Computed values

thermal ALD of TiSi on Si-terminated TiSi(210) (axes b < c < a) from Ti(N(CH3)2)3Cp, then SiH4, then H2, doses: 10 Pa for 2 s then 100 Pa for 10 s then 100 Pa for 10 s, with 5 s purges by a mean-field microkinetic model on RPBE//rev-vdW-DF2 (worse than guessing on published processes) (remark: this model missed its lab check; the model has no sink for the precursor's carbon, so any that stays limits growth; no growth of TiSi; that may be false, as this functional puts deposition too far uphill) → net Si growth per cycle (400 °C) 0.00 atoms/nm², net Ti growth per cycle (400 °C) 0.00 atoms/nm²